DFT results

The (10-11) face of trigonal Pt<sub>2</sub>Ag in #164 (13.6 Å thick) was studied in optB86b-vdW, where its work function equals 5.37 eV.
A (10-10) slab of CaBi (t ≈ 13 Å, outermost Ca atoms replaced with Ba) was studied in rVV10 (remark: doubtful), where its work function equals 1.90 eV.
Within DFT (r2SCAN), the (010) face of monoclinic Zr<sub>6</sub>C<sub>5</sub>O in #12 (14.8 Å thick) is found to have a work function of 3.40 eV.
Within DFT (r2SCAN), the (11-20) face of rhombohedral Y<sub>2</sub>SnN in #166 (3.5 Å thick) is found to have a work function of 2.61 eV.
The (110) face of tetragonal Mg<sub>4</sub>In<sub>3</sub>Ga in #123 (4.5 Å thick) was studied in DFT-PBEsol, where its work function equals 3.85 eV.
The (010) face of monoclinic NiAuSn<sub>4</sub> in #14 (12.7 Å thick) was studied in r2SCAN+rVV10, where its work function equals 4.48 eV.
Within rMS-RPBEl, the (11-20) face of rhombohedral CaPdCuGa in #160 (17.1 Å thick) is found to have a work function of 3.68 eV.
Within DFT-PBEsol, the (100) face of tetragonal ZrCu<sub>2</sub>Si<sub>2</sub> in #139 (5.6 Å thick) is found to have a work function of 4.59 eV.
Within WC, the (11-20) face of rhombohedral Sr<sub>2</sub>CuGa in #160 (6.5 Å thick) is found to have a work function of 1.99 eV.
A freestanding sheet of monoclinic PtTa<sub>2</sub>S<sub>2</sub>Se<sub>4</sub> in #12 (1 monolayer) was studied in r2SCAN-L (remark: doubtful), where its work function equals 5.14 eV.
The (10-10) face of hexagonal WCoGe in #189 (5.2 Å thick) was studied in DFT-PBEsol, where its work function equals 4.54 eV.
Within DFT-PBEsol, a (10-10) slab of MgYTl (t ≈ 13 Å, outermost Tl atoms replaced with In) is found to have a work function of 3.45 eV.
The (110) face of tetragonal AgCuAl<sub>3</sub> in #107 (7.9 Å thick) was studied in DFT-PBEsol, where its work function equals 4.42 eV.
The (10-10) face of trigonal PtNi<sub>2</sub>Al<sub>3</sub> in #164 (10.8 Å thick) was studied in HISS, where its work function equals 4.59 eV.
The (0001) face of rhombohedral Ag<sub>3</sub>Ga<sub>2</sub> in #148 (10.7 Å thick) was studied in hybrid DFT (HSE06), where its work function equals 3.92 eV.
The (100) face of tetragonal Ag<sub>2</sub>In<sub>2</sub>Sn in #127 (12.3 Å thick) was studied in DFT (r2SCAN), where its work function equals 4.17 eV.
The (001) face of orthorhombic AlSn<sub>4</sub> in #68 (9.9 Å thick) was studied in DFT-PBEsol, where its work function equals 4.21 eV.
Within DFT (r2SCAN), the (0001) face of trigonal Pt<sub>7</sub>Ag<sub>2</sub> in #162 (6.9 Å thick) is found to have a work function of 5.72 eV.
The (110) face of tetragonal Pd<sub>2</sub>Ag<sub>2</sub>Al in #139 (6.1 Å thick) was studied in hybrid DFT (HSE06), where its work function equals 4.34 eV.
Within WC, a (11-20) slab of Hf<sub>3</sub>TiP<sub>4</sub> (t ≈ 7 Å, outermost P atoms replaced with Sb) is found to have a work function of 4.15 eV.
Within DFT-PBEsol, the (010) face of orthorhombic TiRh<sub>6</sub>Al<sub>5</sub> in #65 (6.3 Å thick) is found to have a work function of 4.88 eV.
The (100) face of monoclinic Nb<sub>5</sub>In<sub>2</sub> in #12 (14.9 Å thick) was studied in GAM, where its work function equals 3.64 eV.
Within HLE17, a neutral Mn-on-Te antisite (next to 2 Mn and 1 Ti) in a sheet of Ti2MnTe6 (27-atom cell) (remark: doubtful: a label or description may not fit the structure that was computed) is found to have a work function of 5.84 eV.
Within SOGGA, the (010) surface of Ca2Mg3Au2Ga in Cm (10.9 Å film) is found to have a work function of 3.32 eV.
Te-site As (AsTe) (2-fold site) in a sheet of germanium monotelluride (1-in-16 replacement) was studied in DFT (LDA), where its work function equals 4.69 eV.
Within r2SCAN+rVV10, the (001) face of orthorhombic Ru<sub>2</sub>Co<sub>3</sub> in #71 (12.6 Å thick) is found to have a work function of 4.32 eV.
The (001) surface of Pt3Cu4 in I4/mmm (12.1 Å film) was studied in HSEsol, where its work function equals 5.82 eV.
Within DFT (r2SCAN), the (101) face of tetragonal La<sub>6</sub>Sn<sub>3</sub>O<sub>2</sub> in #139 (14.3 Å thick) is found to have a work function of 2.12 eV.
Within hybrid DFT (HSE06), a (110) slab of Au<sub>4</sub>Si (t ≈ 8 Å, outermost Au atoms replaced with Cd) (remark: doubtful: this k-mesh is coarse for a metal) is found to have a work function of 3.64 eV.
The (001) surface of Ti5Ru6Sb in Immm (19.6 Å film) was studied in HSEsol, where its work function equals 4.79 eV.
The (100) face of tetragonal SrMg<sub>2</sub>PtGe in #107 (8.8 Å thick) was studied in hybrid DFT (HSE06), where its work function equals 3.42 eV.
The (100) surface of BaPdSiGe2 in I4mm (9.0 Å film) was studied in DFT (r2SCAN), where its work function equals 3.62 eV.